Computed values

Calculations on intermetallic Zr3RuZn2 [P-3m1, #164] with MACE-MPA-0 (machine-learned potential) (remark: without LO-TO splitting) yield a highest zone-center phonon frequency of 195 cm-1.
Calculations on RbGeF2Cl [P21/m, #11] with PET-MAD-S 1.6 (machine-learned potential) (remark: without LO-TO splitting) yield a highest zone-center phonon frequency of 551 cm-1.
With PET-MAD-S 1.6 (machine-learned potential), we obtain for Ti3NbC2N2 [R3m, #160] (remark: without LO-TO splitting) a highest zone-center phonon frequency of 636 cm-1.
Calculations on intermetallic Pd5Au4Bi [P4/mmm, #123] with PBEsol (remark: without LO-TO splitting) yield a highest zone-center phonon frequency of 172 cm-1.
Calculations on ScGeTaO6 [P42nm, #102] with SevenNet-0 (machine-learned potential) (remark: without LO-TO splitting) yield a highest zone-center phonon frequency of 786 cm-1.
With EAM (force field), we obtain for intermetallic Pt2Cu3Al2 [R3m, #160] (remark: doubtful: it relaxed to a cell whose proportions differ from the given one's by over 8%; without LO-TO splitting) a highest zone-center phonon frequency of 282 cm-1.
With EAM (force field), we obtain for intermetallic Pd2NiAu [P4/mmm, #123] (remark: without LO-TO splitting) a highest zone-center phonon frequency of 226 cm-1.
Calculations on HfTi4MoN6 [C2/m] with PBEsol (remark: without LO-TO splitting) yield a highest zone-center phonon frequency of 671 cm-1.
Calculations on intermetallic NiCuZnAl [P4mm, #99] with PBEsol (remark: without LO-TO splitting) yield a highest zone-center phonon frequency of 320 cm-1.
Calculations on Ru2AlP [Cmcm] with PET-MAD-S 1.6 (machine-learned potential) (remark: without LO-TO splitting) yield a highest zone-center phonon frequency of 491 cm-1.
With PBEsol, we obtain for InAu2SbBi2 [R3m, #160] (remark: without LO-TO splitting) a highest zone-center phonon frequency of 122 cm-1.
Calculations on LaInZnTe3 (lanthanum indium zinc telluride) [P21/m, #11] with PBEsol (remark: without LO-TO splitting) yield a highest zone-center phonon frequency of 181 cm-1.
Calculations on In2Ga2PSb3 [P3m1, #156] with PBEsol (remark: without LO-TO splitting) yield a highest zone-center phonon frequency of 325 cm-1.
With PET-OMat-S (machine-learned potential), we obtain for intermetallic Mg4GaSn5 [P4/mmm, #123] (remark: without LO-TO splitting) a highest zone-center phonon frequency of 187 cm-1.
With MACE-MPA-0 (machine-learned potential), we obtain for VHfNbC3 (vanadium hafnium niobium carbide) [P3m1, #156] (remark: without LO-TO splitting) a highest zone-center phonon frequency of 632 cm-1.
With PBEsol, we obtain for Ti2TaNi [P4/mmm] (remark: doubtful: it relaxed to a cell whose proportions differ from the given one's by over 8%; without LO-TO splitting) a highest zone-center phonon frequency of 264 cm-1.
Calculations on intermetallic Ta7Mo [I4/mmm, #139] with EAM (force field) (remark: without LO-TO splitting) yield a highest zone-center phonon frequency of 187 cm-1.
Calculations on GaAl4P2As3 [Imm2, #44] with PET-OMat-S (machine-learned potential) (remark: without LO-TO splitting) yield a highest zone-center phonon frequency of 435 cm-1.
Calculations on CuBSSe [Cc, #9] with PBEsol (remark: without LO-TO splitting) yield a highest zone-center phonon frequency of 639 cm-1.
With PBEsol, we obtain for SrAuBiSe3 (strontium gold bismuth selenide) [P21/m, #11] (remark: without LO-TO splitting) a highest zone-center phonon frequency of 185 cm-1.
Calculations on YNbIr2Sb2 (yttrium niobium iridium antimonide) [Pmn21, #31] with PBEsol (remark: without LO-TO splitting) yield a highest zone-center phonon frequency of 247 cm-1.
With PBEsol, we obtain for Ni4Zn3Ge [I4/mmm] (remark: without LO-TO splitting) a highest zone-center phonon frequency of 261 cm-1.
Calculations on Sr2GeAsSb [P-1] with PET-OMat-S (machine-learned potential) (remark: without LO-TO splitting) yield a highest zone-center phonon frequency of 248 cm-1.
With PBEsol, we obtain for Co5Pt6Ni [Immm] (remark: without LO-TO splitting) a highest zone-center phonon frequency of 253 cm-1.
With PET-OMAD-S (machine-learned potential), we obtain for CaY3Zr2N6 [C2/m] (remark: without LO-TO splitting) a highest zone-center phonon frequency of 587 cm-1.
Calculations on NaAg2AsO4 [I-42m] with MACE-MPA-0 (machine-learned potential) (remark: without LO-TO splitting) yield a highest zone-center phonon frequency of 726 cm-1.
With LDA, we obtain for SrCa2O3 (strontium calcium oxide) [P-3m1, #164] (remark: without LO-TO splitting) a highest zone-center phonon frequency of 510 cm-1.
With MEAM (force field), we obtain for FeCo3Ni4 [R3m] (remark: without LO-TO splitting) a highest zone-center phonon frequency of 304 cm-1.
With PBEsol, we obtain for intermetallic Ti3TaRu2 [P4/mmm, #123] (remark: without LO-TO splitting) a highest zone-center phonon frequency of 345 cm-1.
With rVV10, we obtain for AuInTe2 (gold indium telluride) [Pccm, #49] (remark: without LO-TO splitting) a highest zone-center phonon frequency of 178 cm-1.
With PBEsol, we obtain for Nb2ZnAl3 [P63/mmc] (remark: without LO-TO splitting) a highest zone-center phonon frequency of 539 cm-1.
Calculations on CaCu2Al2 [P4/nmm] with PBEsol (remark: without LO-TO splitting) yield a highest zone-center phonon frequency of 307 cm-1.